Computed values

NiAs-type magnesium sulfide by r²SCAN → hydrogenic donor ionization energy ED 44.4 meV, donor Bohr radius 12.3 Å, ε_static (point-charge screening) 13.1
Ba2SrTeO6 [#148] by r²SCAN → hydrogenic donor ionization energy ED 39.68 meV, donor Bohr radius 11.2 Å, ε_static (point-charge screening) 16.4
NaSrAs [#189] by r²SCAN → hydrogenic donor ionization energy ED 9.4 meV, donor Bohr radius 48.2 Å, ε_static (point-charge screening) 15.9
SrMgTe2 [#62] by r²SCAN+rVV10 → hydrogenic donor ionization energy ED 24.9 meV, donor Bohr radius 16.3 Å, ε_static (point-charge screening) 18.1
Zr2ON2 [#12] by r²SCAN → hydrogenic donor ionization energy ED 16.4 meV, donor Bohr radius 11.1 Å, ε_static (point-charge screening) 39.5
K3RaSrBi3S8 [R-3m] by r²SCAN+rVV10 → hydrogenic donor ionization energy ED 2.2 meV, donor Bohr radius 50.9 Å, ε_static (point-charge screening) 75.5
Cd2GaAlAs2S2 [#4] by r²SCAN → hydrogenic donor ionization energy ED 16.3 meV, donor Bohr radius 41.9 Å, ε_static (point-charge screening) 10.5
Cu4InGa11As8S8 [#115] by r²SCAN → hydrogenic donor ionization energy ED 7.8 meV, donor Bohr radius 74.0 Å, ε_static (point-charge screening) 12.5